First-principles data

According to optB88-vdW//rev-vdW-DF2, the reaction Mo(NO)* → Mo* + NO* on Mo(111) (remark: the same calculation in rev-vdW-DF2 missed its lab check; only an estimate, as no saddle converged) has a transition-state energy relative to the adsorbed reactant of 0.26 eV.
According to PBEsol ΔSCF on r²SCAN+rVV10 geometries, a surface Al atom (bonded to 3 N, and to C of the adsorbate; level with the adsorbate-free surface's top heavy atom; one of 2 alike) beside intact adsorbed RuCp2 on bare AlN(10-10) (coverage 1.08 per nm²) (remark: its lab check passed, but had no case like this; partly dissociated, with a bond stretched by over 18%; its calibration, in a metal, may not carry over) has a BE(Al 2p3/2) relative to E<sub>vac</sub> of the surface prior to adsorption (single-line experimental calibration) of 77.87 eV.
According to DFT (PBEsol), a single vacancy at the (331) surface of face-centered cubic copper (unreconstructed) (remark: not checked against measurements) has a bulk-referenced formation energy of 0.31 eV.
At the DFT (PBEsol) level, monoclinic (P21/c) Hf0.5Zr0.5O2 with Nb on 12.5% of the cation sites and N on 6.25% of the anion sites (stress-free, one quasi-random Hf14Zr14Nb4O60N4 cell) (remark: not checked against measurements) shows a shortest pseudocubic lattice parameter of 5.093 angstrom, a pseudocubic lattice parameter b<sub>pc</sub>, with a<sub>pc</sub> ≤ b<sub>pc</sub> ≤ c<sub>pc</sub> of 5.170 angstrom and a longest pseudocubic lattice parameter of 5.278 angstrom.
According to rev-vdW-DF2//r²SCAN+rVV10, the reaction N-H* + AlCl3 → N-AlCl2* + HCl (first ligand exchange) on α-cristobalite SiO2(101) with 4.9 NH2 per nm² (1.63 nm² cell) (remark: r2SCAN+rVV10 missed its lab check on barriers; a higher saddle may lie on the way; the surface is metastable, as it has a lower form) has an E<sub>a</sub> from the adsorbed state of 1.10 eV, a transition-state energy relative to the separated reactants of -1.05 eV, a reverse barrier from the adsorbed products of 0.20 eV and an overall activation energy, largest rise from any state to a later one, with desorption included of 1.38 eV.
At the DFT (r2SCAN) level, Si<sub>3</sub>N<sub>4</sub> (P6<sub>3</sub>/m) (β-Si<sub>3</sub>N<sub>4</sub> structure, equibiaxial tensile strain in the (10-10) plane, out-of-plane lattice relaxed) shows a strain energy at 12% biaxial strain of 382.7 meV per atom, a strain energy at 13% biaxial strain of 439.8 meV per atom and a strain energy at 13.5% biaxial strain of 468.9 meV per atom.
At the r²SCAN+rVV10 level, NH<sub>3</sub> on the hydroxylated (111) surface of cubic bixbyite In<sub>2</sub>O<sub>3</sub>, 3.4 bridging OH nm⁻² (molecular adsorbate, areal density 0.56 nm⁻²) shows a surface deformation energy of 0.22 eV, an adsorbate contribution to the deformation energy of 0.03 eV, an adsorbate-surface interaction energy E<sub>int</sub> at the adsorbed geometry of -1.37 eV, a nonlocal dispersion contribution to the adsorption energy of -0.15 eV, a change in vibrational zero-point energy (ZPE) due to adsorption of 0.11 eV and a highest harmonic vibrational frequency of the adsorbate of 3596 cm⁻¹.
According to HSE06 on r²SCAN geometries, an O atom (bonded to 1 Ga and 2 Zn; 3.56 Å from the defect) at interstitial H (charge -1; as a hydroxyl; nearest metals Ga at 2.4 Å, Zn at 2.5 Å, Zn at 2.6 Å, Zn at 2.7 Å and Ga at 2.9 Å) in amorphous In-Ga-Zn-O (In:Ga:Zn = 1:3:6) (remark: such values missed their lab check; a learned potential made the glass; metals trap two of the electrons, and in HSE06 such forms are almost never as stable as charge +1; includes a lasting rearrangement of the glass; the sign means little, as η is near 1) has a NQCC C_Q for ¹⁷O of -4.94 MHz.
According to r²SCAN+rVV10, atomic H adsorbed on Ge(111), with one H on each top Ge atom (adsorbate density 0.80 nm^-2) (remark: at best metastable, as a reacted form is lower in r2SCAN+rVV10; a bond of the surface opens) has a surface deformation energy of 1.68 eV, an adsorbate-surface interaction energy E<sub>int</sub> at the adsorbed geometry of -2.52 eV, a nonlocal dispersion contribution to the adsorption energy of -0.02 eV, a change in vibrational zero-point energy (ZPE) due to adsorption of 0.20 eV and a highest harmonic vibrational frequency of the adsorbate of 1972 cm⁻¹.
According to optB88-vdW//rev-vdW-DF2, SiHCH<sub>3</sub> on the silicon-terminated (021) surface of C49-phase TiSi<sub>2</sub> (lattice parameters a < c < b) (remark: the same calculation in rev-vdW-DF2 missed its lab check) has an E<sub>form</sub> (ref. CH<sub>4</sub>(g), SiH<sub>4</sub>(g), H<sub>2</sub>(g)) of -0.36 eV.
According to HSE06-D3(BJ)//r²SCAN+rVV10, the etch step PF3(g) → F (on 3 Sr and 1 Ti) + PF2 (on 1 O and 2 Sr) (PF3 breaking its P-F bond) on SrTiO<sub>3</sub>(001) (tetragonal phase, SrO termination, no adsorbates) (surface area of 1.21 nm² per cell) (remark: not checked against measurements) has an E(product) − E(separated reactants) of -3.11 eV.
At the CCSD(T)//PBE0-D3(BJ) level, the gas-phase reaction Co(CO)3 → Co(CO)2 + CO shows an enthalpy of bond dissociation at 298 K of 121.5 kJ mol⁻¹.
At the ωB97M-V//ωB97X-D3(BJ) level, the gas-phase dissociative ionization e⁻ + Nb(OMe)3 → Nb(OMe)2 + OCH3⁺ (rearranged) + 2 e⁻ (remark: not checked against measurements) shows an E<sub>th</sub> (thermochemical, 0 K) of 11.33 eV.
At the ωB97M-V/SMD//B3LYP-D4 level, the reaction Si(OH)<sub>3</sub>-OSn(OH)<sub>3</sub> + H2O assisted by H<sub>3</sub>PO<sub>4</sub> (aqueous Si–O cleavage, Sn silicate cluster model) (3 additional explicit water molecules, 1 M etchant, associative pathway, not the lowest path found) (remark: this method missed its lab check; the metal has fewer neighbors than in many solids, so may react far more easily than its film; the metal may hold too few waters; forms with a further bridge, which can be much lower, were left out) shows a maximum Gibbs energy rise from the reactants or any minimum to a later transition state at 25 °C of 59.4 kJ mol⁻¹.
At the ωB97M-V//ωB97X-D3(BJ) level, the gas-phase dissociative ionization e⁻ + YF2 → YF⁺ + F + 2 e⁻ (remark: not checked against measurements) shows an E<sub>th</sub> (thermochemical, 0 K) of 12.86 eV.
According to scalar-relativistic PBE0, a pair of neutral Al and W atoms in vacuum (energies in the center-of-mass system, collision at zero impact parameter, lowest state found) (remark: not checked against measurements; lacks spin-orbit coupling, which matters here) has a r<sub>min</sub> at 1 eV of 1.932 angstrom, a r<sub>min</sub> at 3 eV of 1.808 angstrom, a r<sub>min</sub> at 10 eV of 1.570 angstrom, a r<sub>min</sub> at 30 eV of 1.308 angstrom and a r<sub>min</sub> at 100 eV of 1.032 angstrom.
According to r²SCAN-D4//ωB97X-D3(BJ), gas-phase negative ion formation via e⁻ + NbBr<sub>5</sub> → NbBr<sub>4</sub>⁻ + Br (remark: not checked against measurements) has an E<sub>th</sub> (thermochemical, 0 K) of -0.22 eV.
At the r²SCAN+rVV10 level, (Mg, Ge)-codoped w-GaN with Mg on 25% and Ge on 25% of cation sites (zero external stress, random alloy modelled by one Ga<sub>24</sub>Mg<sub>12</sub>Ge<sub>12</sub>N<sub>48</sub> SQS) (remark: this method missed its lab check) shows an ε<sub>∞</sub> perpendicular to c of 5.23 and an electronic dielectric constant along [0001] of 5.40.
At the DFT (r2SCAN) level, a Ga atom (bonded to 4 O; 3.54 Å from the defect) at an O vacancy holding one H (charge +1; as H on metal; the missing O was bonded to 3 Ga; nearest metals Ga at 1.7 Å, Ga at 2.7 Å, Zn at 3.2 Å, Ga at 3.3 Å and Zn at 3.5 Å) in amorphous In-Ga-Zn-O (In:Ga:Zn = 1:2:1) (remark: such values missed their lab check; a learned potential made the glass) shows a ⁷¹Ga quadrupole coupling constant (C_Q) of -21.7 MHz and an electric-field-gradient (EFG) asymmetry η of 0.24.
According to HSE06 ΔSCF on r²SCAN+rVV10 geometries, a surface Zr atom (bonded to 6 O, and to N of the adsorbate; 1.0 Å below the adsorbate-free surface's top heavy atom) beside intact adsorbed SiMe2(NMe2)2 on bare monoclinic ZrO2(-111) (coverage 0.75 per nm²) (remark: its lab check passed, but had no case like this; less sure for a transition metal in a compound) has a Zr 3d5/2 binding energy shift relative to the substrate peak of 0.18 eV.
At the HISS level, H interstitial in amorphous In-Ga-Zn-O (In:Ga:Zn = 5:1:3) (E<sub>F</sub> = E<sub>CBM</sub>, μ = ½E(H<sub>2</sub>)) (remark: a learned potential made the glass; not checked against measurements) shows a standard deviation of the formation energy over sites, charge state +1 of 0.28 eV and a site-to-site standard deviation of the defect formation energy (q = -1, hydride only for q = -1) of 0.25 eV.
According to ωB97M-V//ωB97X-D3(BJ), the gas-phase reaction Si(CH3)2(N(CH3)2)2 + Si(OCH3)(OSiH3)3 → Si(CH3)2(N(CH3)2)(OSi(OSiH3)3) + N(CH3)3 (second reactant: a molecular model of a methoxy group; surface modeled: silica) (remark: not checked against measurements) has an activation enthalpy ΔH‡ at 298 K for the singlet pathway from isolated reactants of 258.7 kJ mol⁻¹.
According to DFT (r2SCAN), cleavage fracture on (110) planes in In (I4/mmm) (body-centred tetragonal structure, cut between atomic planes 2.28 Å apart) (remark: in r2SCAN the structure is unstable, or nearly so, even before it's strained) has a rigid decohesion energy at an opening of 0.15 Å of 0.019 J m-2, a rigid decohesion energy at an opening of 0.3 Å of 0.068 J m-2, a rigid decohesion energy at an opening of 0.45 Å of 0.133 J m-2, a rigid decohesion energy at an opening of 0.6 Å of 0.205 J m-2, a rigid decohesion energy at an opening of 0.8 Å of 0.298 J m-2 and a rigid decohesion energy at an opening of 1.05 Å of 0.405 J m-2.
At the DFT (r2SCAN) level, an In atom (bonded to 4 O; 2.21 Å from the defect) at an O vacancy (charge +2; the missing O was bonded to 1 In, 1 Ga and 1 Zn; nearest metals In at 2.2 Å, Zn at 2.2 Å, Ga at 2.8 Å, Zn at 3.1 Å and In at 3.5 Å) in a-InGaZnO<sub>4</sub> (low density, 5.24 g/cc) (remark: not checked against measurements; a learned potential made the glass; includes a lasting rearrangement of the glass; without the cell's charged background, about 0.2 eV higher per unit of positive charge; with the core hole its sign may differ) shows an initial-state In 1s binding energy relative to the average for indium in the defect-free film of 0.21 eV and an In 1s BE shift (initial state only, same atom, defective minus pristine) of 0.13 eV.